Formula & Symmetry & Method & Cell volume per atom [Å³ per atom] \\
\hline
TlSr$_2$AsTe$_4$ & Cm, #8 & r2SCAN+rVV10 & 35.2 \\